Calculated properties

When an ultrathin sheet of GeS$_{2}$ (+3% uniaxial strain in its plane, at right angles to a shortest lattice vector) is calculated with MACE-MPA-0 (machine-learned potential), the strain-induced change in total energy is 6.163 meV per atom and the uniaxial stress (tension positive) is 1.522 N/m.

We ran PBE+D3(BJ) on MoSSe [P$\bar{6}$m2, #187] (+3.6% shear strain between [1-100] and [11-20]) and found that its strain-induced change in total energy is 6.007 meV per atom and its shear stress σ$_{s}$ is 2.898 GPa.

We ran DFT (PBEsol) on Ta$_{2}$Nb$_{2}$WC$_{5}$ [R$\bar{3}$m, #166] (+1% biaxial strain in the (0001) plane) and found that its strain-induced change in total energy is 3.661 meV per atom and its ⟨σ$_{∥}$⟩ (tension positive) is 5.890 GPa.

We ran PET-OMAD-S+D3(BJ) (machine-learned potential) on Ta$_{3}$N$_{5}$ [Imm2, #44] (+3% biaxial strain in the (001) plane) and found that its strain-induced change in total energy is 31.00 meV per atom and its ⟨σ$_{∥}$⟩ (tension positive) is 14.02 GPa.

When MgCdCu$_{4}$Si$_{2}$Se$_{8}$ [Pm, #6] (+1% biaxial strain in the (001) plane) is calculated with CHGNet 0.3.0 (machine-learned potential), the strain-induced change in total energy is 0.544 meV per atom and the ⟨σ$_{∥}$⟩ (tension positive) is 0.338 GPa.

We ran DFT (r2SCAN) on SrRuO$_{3}$ [I4/mcm, #140] (-3% biaxial strain in the (001) plane) (remark: doubtful) and found that its strain-induced change in total energy is 23.48 meV per atom.

When Cu2Sb-type Mn$_{2}$Sb (-2.4% biaxial strain in the (001) plane) is calculated with SevenNet-l3i5 (machine-learned potential), the strain-induced change in total energy is 11.47 meV per atom and the ⟨σ$_{∥}$⟩ (tension positive) is -4.836 GPa.

When WSSe [P$\bar{3}$m1, #164] (-1.5% uniaxial strain along [11-20]) is calculated with GFN1-xTB (tight binding), the strain-induced change in total energy is 2.483 meV per atom and the applied uniaxial stress (σ > 0 for tension) is -3.017 GPa.